compound & space group & method & formation energy [eV per atom] \\
\hline
Ca2RhPd3Sb4 & P-4m2 & r2SCAN & -0.73 \\